First-principles data

compound  space group  case  functional  electron affinity [eV]
In2Al2P3As  P3m1  (11-20) surface, 6.1 Å film  r2SCAN meta-GGA  4.28
MgZrNi2Bi2  I-42d  (110) surface, 10.9 Å film  r2SCAN meta-GGA  3.95